Calculated properties

Formula  Case  Functional  Result
gaseous Mg(OMe)⁺  cation of: methoxomagnesium  ωB97M-V//ωB97X-D3(BJ)  GS spin multiplicity 1
gaseous Ni(dmamp)2⁻  anion of: bis(1-dimethylamino-2-methyl-2-propoxo)nickel  ωB97M-V//ωB97X-D3(BJ)  GS spin multiplicity 2
gaseous Sn(hmds)⁻  anion of: (bis(trimethylsilyl)amido)tin  ωB97M-V//ωB97X-D3(BJ)  GS spin multiplicity 3
gaseous Pd(mmp)2  mmp: 1-methoxy-2-methyl-2-propoxo  ωB97M-V//PBE0-D3(BJ)  multiplicity of the most stable spin state 1